{"formula": "Zn4SeS3", "sg": "P-43m, no. 215", "case": "interstitial arsenic (As_i), atomically ordered alloy", "xc": "DD-RSH-CAM", "remark": "the guest may have taken a host atom's site", "minimum As–S interatomic distance in charge state +3 [angstrom]": 2.28}
{"formula": "zinc-blende ZnS", "sg": "F-43m", "case": "interstitial As", "xc": "HSE06", "remark": "the guest may have taken a host atom's site", "minimum As–S interatomic distance in charge state +3 [angstrom]": 2.26, "minimum As–S interatomic distance in charge state +2 [angstrom]": 2.28}